First-principles data

r2SCAN+rVV10 predicts that Pm3̄m SrZrO₃(100) with a F4̄3m BeTe(110) overlayer, fit 2 has a work of separation of 0.749 J/m², a shortest distance across of 1.48 Å and an interface dipole of 2.18 eV. derived from HSE06 and from an estimate of the branch point (r2SCAN) predicts that spinel Ga₂ZnO₄ (space group Fd3̄m, No. 227) has a shifted height of the branch point above the conduction-band bottom of -0.422 eV. r2SCAN+rVV10 with HSE06 band edges gives F4̄3m AlP(110) with a Pnma Sb₂S₃(100) overlayer a valence offset (film less substrate) of -0.202 eV and a conduction offset (film less substrate) of -0.683 eV. r2SCAN+rVV10 predicts that P6/mmm YCu₅(0001) with a P3̄m1 Sb₂Te(0001) overlayer has a work of separation of 1.57 J/m², a shortest distance across of 2.61 Å and a contact potential of -0.266 eV. r2SCAN+rVV10 gives P6₃/mmc MoSe₂(0001) with a R3̄m Ba₃Nb₂O₈(011̄5) overlayer, fit 2 a work of separation of 0.379 J/m², a shortest distance across of 2.94 Å and an interface dipole of -0.152 eV. r²SCAN gives Ti₂Se (space group P6₃/mmc, No. 194) a work of adhesion to Mg(0001) by r2SCAN of 0.91 J/m². r2SCAN+rVV10 with HSE06 band edges predicts that Im3̄m Ta(110) on top of I4̄2d ZnSiAs₂(101) (remark: this method failed a lab check: a barrier's change between two metals on one substrate) has an electron barrier of 1.03 eV and a hole barrier of 0.659 eV. r2SCAN+rVV10 with HSE06 band edges gives P6/mmm NdGa₂(101̄2) on top of Fm3̄m CrN(100) (remark: this method failed a lab check: a barrier's change between two metals on one substrate; 4f levels left out) an electron barrier of 0.457 eV and a hole barrier of 1.16 eV.